- Ti4N3 in Cmmm, -1.5% uniaxial strain along [010]: HSEsol D(E) averaged from about 0.2 eV below to about 0.2 eV above E_F 0.368 states/eV per atom, ΔE vs. the undeformed cell 2.534 meV atom⁻¹, uniaxial stress (tension positive) -5.119 GPa
- AlGa3P2Sb2 in Cmm2, +3% uniaxial strain along [001]: HSE06 hybrid DFT cell volume per atom 25 Å3/atom
- HgLi2Se2 in I4/mmm: evGW@r²SCAN computed bandgap 2.0 eV
- W3Ta in Immm: rev-vdW-DF2 D(E) averaged from about 0.2 eV below to about 0.2 eV above E_F 0.375 states/eV per atom, Fermi velocity averaged over the Fermi surface 7.764 10⁵ m/s
- Ir3Ca2Si in R-3m: HSE06 hybrid DFT computed bandgap 0.0 eV
- SiCl4 in I-42m: DFT-LDA (remark: without LO-TO splitting) highest Γ-point phonon frequency 589 cm-1
- ZnPd3 in Pm-3m, -1.5% biaxial strain in the (001) plane: LDA (VWN) D(E) averaged from about 0.2 eV below to about 0.2 eV above E_F 1.038 states/eV per atom, Fermi velocity averaged over the Fermi surface 3.535 10⁵ m/s
- Ba3OSe2 in P-3m1: DFT (PBEsol) directionally averaged hole effective mass (harmonic mean) 0.510 m0, shear modulus (VRH average) 19.00 GPa, Young's modulus (Voigt–Reuss–Hill average) 50.22 GPa, stiffness matrix element C11 63.58 GPa, stiffness matrix element C12 42.75 GPa